DFT results

orthorhombic Ca₁₂Si₃GeO₄ [No. 25] by PBEsol → ΔE_mix vs. Imma Ca₃SiO and Imma Ca₃GeO 0.014 meV per atom